Calculated properties

vanadium disilicide (space group No. 180), unsupported 2.32-nm-thick nanosheet with (0001) faces, made, 11-atomic-layer film with current flowing along [11-20] at 300 K by RPBE on rescaled r2SCAN geometries (remark: not checked against measurements) → ballistic conductance per unit width 9.63 G₀/nm, Sharvin conductance per unit area 0.318 ×10¹⁵ S/m², bulk-normalized ballistic conductance per area 0.764, CRTA conductivity divided by the bulk value at identical τ 0.669, G↑/(G↑ + G↓) in the ballistic limit (↑ = majority spin) 47 %
aqueous conversion of [Cr(C2H6NO)(H2O)4]²⁺ (octahedral, quartet, ligand bound by 1 alcohol O and 1 amine N) to [Cr(C2H7NO)(OH)(H2O)3]²⁺ (octahedral, quartet, ligand bound by 1 alcohol OH and 1 amine N, protonated at coordinated alcohol O), balanced by liquid water; ligand, in any protonation state: ethanolamine by ωB97M-V/SMD//B3LYP-D4 with no outer waters (remark: not checked against measurements) → change in standard Gibbs free energy at 25 °C 5.0 kJ/mol